According to LAK ΔSCF on r2SCAN geometries, an O atom (neighbours Ga at 1.89 Å (which has 4 O), Zn at 2.05 Å (3 O), In at 2.18 Å (6 O), Zn at 2.23 Å (4 O); 3.64 Å from the defect) at an O vacancy holding one H (charge +1; as H on metal; the missing O was bonded to 2 Ga and 1 Zn; nearest metals Ga at 1.8 Å, Zn at 2.0 Å, Ga at 2.8 Å, Zn at 3.2 Å and In at 3.3 Å) in amorphous InGaZnO4 (remark: not checked against measurements; a learned potential made the glass; without the cell's charged background, about 0.2 eV higher per unit of positive charge) has an O 1s XPS binding energy shift vs. the mean over O atoms in the defect-free film of 0.35 eV.